First-principles data

Within DFT-LDA, a NiAs-type SnCu(10-10) slab [P6_3/mmc, hexagonal] (film thickness 7.1 Å) is found to have an average DOS within approximately ±0.2 eV of the Fermi level of 0.502 states/eV per atom.

A (100) slab of MgW (approximately 12 Å thick) was studied in GGA-PBEsol, where its average DOS within approximately ±0.2 eV of the Fermi level equals 0.795 states/eV per atom.